Within r2SCAN+rVV10, an orthorhombic (Pca2_1) HfO₂(001) ferroelectric capacitor with Zr-terminated ZrB₂(0001) electrodes at zero bias (8-cation-layer film, ZrB₂ (AlB₂ structure) strained to the film lattice, abrupt monodomain model, polarization referenced to the cubic fluorite phase and pointing from the first layer to the last) (remark: not checked against measurements) is found to have an average atoms-in-molecules (AIM) charge per cation in cation layer 1 of 2.17 e, an average atoms-in-molecules (AIM) charge per cation in cation layer 2 of 2.66 e, an average atoms-in-molecules (AIM) charge per cation in cation layer 3 of 2.66 e, an average atoms-in-molecules (AIM) charge per cation in cation layer 4 of 2.66 e, an average atoms-in-molecules (AIM) charge per cation in cation layer 5 of 2.66 e and an average atoms-in-molecules (AIM) charge per cation in cation layer 6 of 2.61 e.
An interstitial Cl atom in Nb₂N (diniobium nitride) (P3̄1m, no. 162) (lowest-energy site, Cl kicks out N and occupies its site, Cl coordinated by 6 Nb and 1 N, host N displaced off-lattice, Cl referenced to gas-phase Cl₂) was studied in r2SCAN meta-GGA (remark: not checked against measurements; the lowest interstitial has a host atom off its site, which may take a high barrier to reach; in the undisturbed crystal it would dissolve less, bind to vacancies more strongly and perhaps move faster), where its solution energy E_sol excluding zero-point energy equals 3.67 eV and its ZPE-corrected solution energy equals 3.72 eV.
Within r2SCAN+rVV10, the band of the rock of CH3 bonded to C (mixed with the C-C stretch of CH3 bonded to C; the 3rd highest in wavenumber of 3 such; 2 modes per cell) at the reacting site after the step AlMe2(OiPr) → AlMe(OiPr)* + Me* on clean Mo(110) (simulation cell of 1.1 nm²) (remark: the product may have lower forms) is found to have a fraction of the band's vibrational character from the assigned motion of 63 %.
The reaction 1/2 O2(g) → O(surface) on initially bare ZrN(100), after adsorbing 28.6 O per nm² (0.84 nm² cell) was studied in RPBE//r2SCAN+rVV10 (remark: not checked against measurements; a rebuilt layer, which a real surface needn't reach; its electronic state is in doubt; the slab may be too thin), where its ΔEr averaged over coverage from 0 to this value equals -2.83 eV and its ΔEr averaged over the coverage interval starting at 19.1 nm⁻² and ending at this coverage equals -2.42 eV.
a Ga vacancy near the interface between SiO₂ and GaN(11̄00) (0.6 Å from interface 2 on the GaN side, at a site with 3 N and 1 O nearest neighbours) was studied in HSE06 hybrid DFT (remark: one site in one model; includes a wider rearrangement of the stack; the carrier is trapped on other atoms nearby; not converged with the cell's size; this method missed its lab check; includes rebonding), where its ε_vert(+1→0) − E_VBM(GaN) equals 3.64 eV, its relaxation energy after the vertical transition from charge +1 to 0 equals 1.15 eV, its ε_vert(0→+1) − E_VBM(GaN) equals 0.84 eV, its relaxation energy after the vertical transition from charge 0 to +1 equals 1.65 eV and its mass-weighted displacement ΔQ between charge states +1 and 0 equals 15.5 amu^½ Å.
The reaction Sb2(g) → Sb2* (adsorption of a growth species) on clean InAs(110) surface (surface supercell of 1.57 nm²) was studied in RPBE//r2SCAN+rVV10 (remark: not checked against measurements), where its adsorption energy E(surface + adsorbate) − E(surface) − E(free adsorbate) equals -0.88 eV.
Interstitial O complexed with interstitial O in C-type yttrium(III) oxide (charge +1, spin 1/2, about C1 symmetry, nucleus: O with 1 O at 1.46 Å and 3 Y at 2.22 to 2.37 Å, part of the defect, 3.72 Å from the atom with the most spin) was studied in DD-PBE0 on HSE06 geometries, where its isotropic hyperfine parameter a for ¹⁷O equals 0.17 MHz, its anisotropic part b of the ¹⁷O hyperfine interaction (A∥ = a_iso + 2b) equals -0.24 MHz, its ¹⁷O NQCC equals -19.0 MHz and its Voronoi spin population of the atom equals 0.000 electrons.
Substitutional Ga on the Si site complexed with substitutional Ga on the Si site in 4H-silicon carbide (4H polytype, charge -1, spin 1/2, on the hexagonal site of Si and the hexagonal site of Si, about Cs symmetry, nucleus: Si with 4 C at 1.82 to 1.90 Å, 1.82 Å from the atom with the most spin) was studied in DD-PBE0 on HSE06 geometries (remark: the isotropic part lacks core polarization), where its isotropic ²⁹Si hyperfine parameter A_iso equals 19.0 MHz and its silicon-29 dipolar hyperfine coupling constant (A∥ − A_iso)/2 equals -0.06 MHz.
Within r2SCAN molecular dynamics, one impact of a neutral 25 eV Ar atom on bare amorphous Al2O3 (incident along the normal, on a line that passes 0.83 Å from O 1.5 Å below the top and 1.21 Å from Al 1.9 Å below the top, slab at 0 K, depths below the host's highest atom, negative above it) (remark: one trajectory, not a mean; a learned potential made the glass) is found to have a projectile KE after 48.3 fs of 1.29 eV, a projectile KE after 86.6 fs of 0.82 eV, a projectile KE after 136.4 fs of 2.00 eV, a projectile KE after 154.8 fs of 2.56 eV, a projectile KE after 173.2 fs of 2.82 eV and a projectile KE after 206.9 fs of 2.86 eV.
Within r2SCAN on r2SCAN+rVV10 geometries, 2H-MoSe2 (P63/mmc) with Cl on 6.25% of the Se sites (2.0×10²¹ cm⁻³) (bulk layered crystal, periodic array of neutral dopants, at the undoped r2SCAN+rVV10 lattice, site symmetry 3m, no spin-orbit coupling) (remark: the same calculation in HSE06 missed its lab check; another form is close in energy, and other methods may prefer it) is found to have a calculated Δ(EC − EV) on doping for the host-like band edges of -0.008 eV.
An O vacancy (charge +1; the missing O was bonded to 2 In and 1 Ga; nearest metals Ga at 1.8 Å, In at 2.3 Å, In at 2.6 Å, Zn at 2.7 Å and Ga at 3.1 Å) in InGaZnO₄ in a low-density amorphous state at 4.75 g/cm³ was studied in HSE06 hybrid DFT (remark: not checked against measurements; a learned potential made the glass), where its Eq − ½(E_(q−1) + E_(q+1)) (> 0: charge state q never stable) equals 0.81 eV.
The reaction O-Mn(C5H5)* + HCOOH → O-Mn(O2CH)* + CpH (co-reactant's ligand exchange; following O-H* + MnCp2 → O-Mn(C5H5)* + CpH; the grafted Mn is bonded to one O and one OH of the surface) on hydroxylated α-cristobalite SiO₂(101) with 4.9 single silanols per nm² (surface supercell of 1.63 nm²) was studied in HSE06-D3(BJ)//r2SCAN+rVV10 (remark: not checked against measurements; the reference surface isn't in its lowest form; the reference surface relaxed to a lower form; the surface rearranged as it relaxed), where its binding energy before reaction (negative if bound) equals -0.97 eV, its energy of reaction between isolated reactants and isolated products equals -0.45 eV, its reaction energy ΔE, separated reactants → separated products, at the most favorable site found equals -0.57 eV, its product-complex energy relative to the separated reactants (products adsorbed, not yet desorbed) equals -1.10 eV and its E_des (product) equals 0.65 eV.
An In atom (bonded to 5 O at 2.12 to 2.21 Å) in amorphous In-Ga oxide (In:Ga = 2:1) (defect-free, quenched sample 6) was studied in r2SCAN with semicore states (remark: such values missed their lab check, which had only other elements; a learned potential made the glass), where its ¹¹⁵In quadrupolar coupling constant C_Q equals 418 MHz.
An O atom (bonded to 2 Ga and 1 Zn; 2.34 Å from the defect) at an O vacancy (charge +2; the missing O was bonded to 3 Ga; nearest metals Ga at 2.1 Å, Ga at 2.1 Å, Ga at 2.6 Å, Ga at 2.8 Å and Zn at 2.9 Å) in amorphous gallium zinc oxide with an atomic Ga:Zn ratio of 2:1 was studied in r2SCAN meta-GGA (remark: not checked against measurements; a learned potential made the glass; without the cell's charged background, about 0.2 eV higher per unit of positive charge; with the core hole its sign may differ), where its initial-state ΔBE(O 1s) vs. the O mean in the defect-free film equals 0.48 eV and its initial-state chemical shift of the O 1s XPS binding energy from the same atom's defect-free value equals 0.61 eV.
Within PBEsol ΔSCF on HSE06 geometries, an O atom (bonded to 1 Hf at 2.06 Å and 2 In at 2.08 to 2.12 Å; 2.6 Å from the defect's centre; 0.5 Å into the amorphous HfO2 from the interface) at an O vacancy with added F (charge +1; 2.3 Å into the amorphous HfO2 from the interface) in a stack of a-HfO₂/a-In₂O₃ stack (remark: atoms' shifts narrowly missed their lab check; one small model of the interface) is found to have a XPS binding-energy shift of O 1s from the same atom's defect-free value of 0.52 eV, an initial-state term of ΔEB(O 1s) relative to the same atom in the defect-free model of 0.48 eV and a final-state contribution to the O 1s core-level shift relative to the same atom without the defect of 0.04 eV.
Within r2SCAN meta-GGA, Sc diffusion by exchange with a vacancy in Ti₂AlN (P6₃/mmc, no. 194) (replacing aluminum, with an aluminum-site vacancy as its partner) (remark: not checked against measurements) is found to have a binding energy of the solute–vacancy pair (positive values mean binding) of 0.00 eV.
Within PBEsol on HSE06 geometries, W on In's site with added H (charge +3; spin moment 1 μB; 7.0 Å into the amorphous In3GaZn2O8 from the interface; nearest its centre are O at 1.0 Å, H at 1.5 Å and W at 1.5 Å) in a stack of a-Al₂O₃/a-In₃GaZn₂O₈ stack (remark: atoms' shifts narrowly missed their lab check; one small model of the interface; includes a wider rearrangement of the stack) is found to have a defect-induced O 1s core-level binding-energy shift without final-state effects, for an individual atom 1.0 Å from the defect centre of 1.71 eV, a defect-induced O 1s core-level binding energy shift (initial-state approximation, single atom at 2.2 Å from the defect centre, lower-valued of 2 groups there) of 1.17 eV, an initial-state O 1s core-level shift (CLS) in binding energy due to the defect for a single atom at 2.2 Å from its centre (higher in value of 2 inequivalent sites there) of 2.16 eV, a defect-induced O 1s core-level binding-energy shift without final-state effects, for an individual atom 2.4 Å from the defect centre of 1.90 eV, a defect-induced O 1s core-level binding-energy shift without final-state effects, for an individual atom 2.6 Å from the defect centre of 1.33 eV and an initial-state In 3d core-level shift (CLS) in binding energy due to the defect for a single atom at 2.8 Å from its centre (3rd highest in value of 3 inequivalent sites there) of 0.86 eV.
Within LDA + Landauer transport, the fcc Rh Σ9 (221)[11̄0] symmetrical tilt grain boundary containing Mn (replacing Rh, 2.31 solute atoms per nm²) (remark: the same calculation in r2SCAN missed its lab check on pure metals' clean boundaries; what a magnetic solute adds depends strongly on the functional; may not be converged) is found to have an increase in resistance-area product over the clean boundary of 0.059 fΩ m², a specific resistance (resistance × area) of 0.465 fΩ m², an electron reflection coefficient R (mean) of 51.1 % and a conductance per area from the Landauer formula of 1.099 ×10¹⁵ S/m².
An ordered monolayer of the carboxylic acid C5H10O2 (R-COOH → RCOO* + ½ H2, R = butyl) on clean Ni(111) (3.85 molecules/nm², 1 per cell) was studied in BEEF-vdW on rev-vdW-DF2 geometries (remark: not checked against measurements; uncertain by about 0.2 μB), where its coating-induced spin moment change of the ferromagnetic slab equals 0.1 μB per molecule.
Within HSE06-D3(BJ)//r2SCAN+rVV10 with a CCSD(T) cluster correction, the etch step (*Si)SiF3 → *SiF + SiF2(g) (SiF2 leaving; once the site has reacted with 2 HF) on Si(110):H (1 H per top Si) (in-plane cell area of 1.25 nm²) (remark: r2SCAN+rVV10 missed its lab check on barriers; a lower path may exist) is found to have a reaction barrier of 1.97 eV.
The reaction Si-H + NH3 → Si-NH2 + H2 of one molecule with one Si-H bond in Si₅₂N₅₆H₁₆ supercell representing Si-rich amorphous SiN:H with 13 at% H (at one 1.48 Å bond picked as typical, with the attacked Si bonded to H at 1.48, N at 1.75, N at 1.77 and Si at 2.41 Å, and the leaving H to 1 Si) was studied in r2SCAN on r2SCAN+rVV10 geometries (remark: barely checked against measurements; the glass is a bond-switching model; probably about 0.2 eV too low, to judge by coupled cluster on molecules), where its energy of the transition state with respect to the separated reactants (free molecule and glass) equals 1.79 eV.
C on O's site next to Si on Hf's site in monoclinic HfO2 (P21/c) (charge -1, spin 1/2, on the O site with 4 Hf at a mean 2.20 Å, about C1 symmetry, nucleus: Hf with 6 O at 2.05 to 2.30 Å and 1 C at 2.51 Å, 2.51 Å from the atom with the most spin) was studied in HSE06 hybrid DFT (remark: this charge is never the stable one; the isotropic part lacks core polarization), where its ¹⁷⁷Hf A-tensor eigenvalue of smallest magnitude equals 18.9 MHz, its principal component of A(¹⁷⁷Hf) with the second-largest magnitude equals 19.1 MHz and its ¹⁷⁷Hf HFC principal value Aii (greatest in magnitude) equals 27.3 MHz.
Within LAK on r2SCAN geometries, a Ga atom (bonded to 4 O; 3.22 Å from the defect) at an O vacancy (charge 0; the missing O was bonded to 1 In, 2 Ga and 1 Zn; nearest metals In at 1.6 Å, Ga at 1.6 Å, Ga at 2.7 Å, Zn at 3.1 Å and Ga at 3.2 Å) in amorphous mixed oxide of indium, gallium and zinc in the atomic proportions 3:2:1 (remark: such values missed their lab check; a learned potential made the glass; the structure isn't a minimum in HSE06) is found to have a quadrupole interaction constant C_Q of the ⁷¹Ga nucleus of 8.0 MHz.
An O atom (bonded to 2 In and 2 Zn; 2.93 Å from the defect) at an O vacancy (charge 0; the missing O was bonded to 4 Zn; nearest metals Zn at 1.5 Å, Zn at 1.6 Å, Zn at 1.7 Å, Zn at 2.9 Å and Zn at 3.2 Å) in amorphous mixed oxide of indium, gallium and zinc in the atomic proportions 5:1:6 was studied in r2SCAN meta-GGA (remark: such values missed their lab check; a learned potential made the glass), where its ¹⁷O C_Q equals -1.74 MHz and its asymmetry ηQ of the quadrupole coupling tensor equals 0.76.